We ran r²SCAN on ZrNbMo2N4 in P2/m (biaxial ε∥ = -1.5%, (001) plane) and found that its electronic density of states near the Fermi level (within about 0.2 eV) is 0.297 states/eV per atom, its total energy per atom referenced to zero strain is 9.598 meV atom⁻¹ and its average in-plane normal stress (+ tensile, − compressive) is -9.926 GPa.
When V4C3N in Pm-3m (on the lattice of Ti4C3N) is calculated with PBEsol, the electronic density of states near the Fermi level (within about 0.2 eV) is 0.703 states/eV per atom and the maximum atom-resolved spin moment is 0.000 μ_B.
When Ba2FeNbO6 in P4/mmm (under an applied pressure of 7.5 GPa) is calculated with LDA, the electronic density of states near the Fermi level (within about 0.2 eV) is 0.272 states/eV per atom, the DOS spin polarization near EF is -39.51 % and the maximum atom-resolved spin moment is 2.986 μ_B.
When Pd8PI in P-4 is calculated with PBEsol, the electronic density of states near the Fermi level (within about 0.2 eV) is 0.473 states/eV per atom.
When Ga in Cmce (biaxial ε∥ = -1%, (100) plane) is calculated with PBE, the electronic density of states near the Fermi level (within about 0.2 eV) is 0.235 states/eV per atom and the mean magnitude of the group velocity on the Fermi surface is 7.653 10⁵ m/s.
When RbPdIn in F-43m (under an applied pressure of 1.5 GPa) is calculated with PBEsol, the electronic density of states near the Fermi level (within about 0.2 eV) is 0.518 states/eV per atom and the mean magnitude of the group velocity on the Fermi surface is 4.506 10⁵ m/s.
We ran PW91 on Ga4N3P in P3m1 and found that its electronic density of states near the Fermi level (within about 0.2 eV) is 0.054 states/eV per atom.
We ran vdW-DF-cx on FeCoMnNi in Pmmm (on the lattice of FeCoPtNi) and found that its electronic density of states near the Fermi level (within about 0.2 eV) is 1.645 states/eV per atom, its mean magnitude of the group velocity on the Fermi surface is 2.291 10⁵ m/s, its DOS spin polarization near EF is -17.72 % and its maximum atom-resolved spin moment is 2.878 μ_B.
We ran r²SCAN on TaNiSi4 in R-3m and found that its electronic density of states near the Fermi level (within about 0.2 eV) is 0.432 states/eV per atom.
When BaSrNb2O6 in P4/mmm (cell parameters taken from BaSrPb2O6) is calculated with PBEsol, the electronic density of states near the Fermi level (within about 0.2 eV) is 0.298 states/eV per atom.
We ran PBEsol on MnFeCo2Ni4 in Pmm2 (+1% uniaxial strain along [001]) and found that its electronic density of states near the Fermi level (within about 0.2 eV) is 1.083 states/eV per atom, its DOS spin polarization near EF is -5.83 %, its maximum atom-resolved spin moment is 2.738 μ_B, its total energy per atom referenced to zero strain is 0.551 meV atom⁻¹ and its longitudinal stress in uniaxial tension (+) or compression (−) is 1.736 GPa.
We ran r2SCAN+rVV10 on Ti4Nb2CN in P-3m1 and found that its electronic density of states near the Fermi level (within about 0.2 eV) is 0.928 states/eV per atom.
When Cu2Zn in I4/mmm is calculated with PBEsol, the electronic density of states near the Fermi level (within about 0.2 eV) is 0.307 states/eV per atom and the mean magnitude of the group velocity on the Fermi surface is 10.08 10⁵ m/s.
In experiments on Fe0.5Ni0.5 (alloy, Fm-3m), the ordered moment is 2.6 μB (for Fe, neutron diffraction and magnetometry). When NiFe in Pm-3m is calculated with LDA (VWN), the electronic density of states near the Fermi level (within about 0.2 eV) is 1.623 states/eV per atom, the mean magnitude of the group velocity on the Fermi surface is 2.304 10⁵ m/s, the DOS spin polarization near EF is -83.35 % and the maximum atom-resolved spin moment is 2.620 μ_B.
We ran PBE on TaTe2 in P6_3/mmc and found that its electronic density of states near the Fermi level (within about 0.2 eV) is 0.925 states/eV per atom.
We ran PBE on Nb5C2N3 in Immm (+2.4% biaxial strain in the (001) plane) and found that its electronic density of states near the Fermi level (within about 0.2 eV) is 0.447 states/eV per atom, its total energy per atom referenced to zero strain is 19.92 meV atom⁻¹ and its average in-plane normal stress (+ tensile, − compressive) is 12.05 GPa.
When AuPbO2 in P6_3/mmc is calculated with revPBE, the electronic density of states near the Fermi level (within about 0.2 eV) is 0.365 states/eV per atom.
We ran PBEsol on IrSi in Pm-3m and found that its electronic density of states near the Fermi level (within about 0.2 eV) is 1.144 states/eV per atom, its mean magnitude of the group velocity on the Fermi surface is 3.428 10⁵ m/s and its total energy with respect to the Pnma structure is 407.8 meV atom⁻¹.
We ran LDA on WMoSiN in Pmm2 (+1% uniaxial strain along [010]) and found that its electronic density of states near the Fermi level (within about 0.2 eV) is 0.409 states/eV per atom and its mean magnitude of the group velocity on the Fermi surface is 3.745 10⁵ m/s.
When ZrMoCN in P3m1 (uniaxially strained by +3% along [0001]) is calculated with r²SCAN, the electronic density of states near the Fermi level (within about 0.2 eV) is 0.724 states/eV per atom, the mean magnitude of the group velocity on the Fermi surface is 3.101 10⁵ m/s, the total energy per atom referenced to zero strain is 7.684 meV atom⁻¹ and the longitudinal stress in uniaxial tension (+) or compression (−) is 7.438 GPa.
We ran LAK on Nb3W2Mo2 in Fmm2 and found that its electronic density of states near the Fermi level (within about 0.2 eV) is 0.648 states/eV per atom.
We ran PBEsol on Ti2NbTa2C5 in R3m (uniaxially strained by -3% along [1-100]) and found that its electronic density of states near the Fermi level (within about 0.2 eV) is 0.290 states/eV per atom, its total energy per atom referenced to zero strain is 15.52 meV atom⁻¹ and its longitudinal stress in uniaxial tension (+) or compression (−) is -15.82 GPa.
We ran PBE on HfTaNbN3 in Imm2 (uniaxially strained by +1.2% along [001]) and found that its electronic density of states near the Fermi level (within about 0.2 eV) is 0.295 states/eV per atom, its total energy per atom referenced to zero strain is 1.371 meV atom⁻¹ and its longitudinal stress in uniaxial tension (+) or compression (−) is 3.360 GPa.
When NiNbSi2 in Pmmm is calculated with PBE, the electronic density of states near the Fermi level (within about 0.2 eV) is 0.503 states/eV per atom and the mean magnitude of the group velocity on the Fermi surface is 4.207 10⁵ m/s.
We ran PBE on LiSi2 in I4/mcm and found that its electronic density of states near the Fermi level (within about 0.2 eV) is 0.324 states/eV per atom.
When CuTlO2 in R-3m (cell parameters taken from NaTlO2) is calculated with PBE (remark: doubtful), the electronic density of states near the Fermi level (within about 0.2 eV) is 0.527 states/eV per atom.
When Li2PbSi in P6_3/mmc (cell parameters taken from Mg2PbSi) is calculated with PBEsol (remark: doubtful), the electronic density of states near the Fermi level (within about 0.2 eV) is 0.374 states/eV per atom.
When TaWCo6 in P-6m2 (no spin) is calculated with PBEsol, the electronic density of states near the Fermi level (within about 0.2 eV) is 0.967 states/eV per atom and the total energy with respect to the ferromagnetically initialised solution is 0.00 meV per Co atom.
We ran PBEsol on PtRhAl4 in P4/mmm (+3% uniaxial strain along [100]) and found that its electronic density of states near the Fermi level (within about 0.2 eV) is 0.414 states/eV per atom, its total energy per atom referenced to zero strain is 10.75 meV atom⁻¹ and its longitudinal stress in uniaxial tension (+) or compression (−) is 6.492 GPa.
When TiWCo4 in F-43m (uniaxially strained by -1% along [110]) is calculated with PBE, the electronic density of states near the Fermi level (within about 0.2 eV) is 1.590 states/eV per atom, the DOS spin polarization near EF is -16.06 %, the maximum atom-resolved spin moment is 0.428 μ_B, the total energy per atom referenced to zero strain is 1.285 meV atom⁻¹ and the longitudinal stress in uniaxial tension (+) or compression (−) is -3.254 GPa.
When SnSeTe in P3m1 is calculated with rVV10, the electronic density of states near the Fermi level (within about 0.2 eV) is 0.470 states/eV per atom and the mean magnitude of the group velocity on the Fermi surface is 5.933 10⁵ m/s.
When NiCuAl in P3m1 is calculated with PBEsol, the electronic density of states near the Fermi level (within about 0.2 eV) is 0.535 states/eV per atom and the mean magnitude of the group velocity on the Fermi surface is 4.863 10⁵ m/s.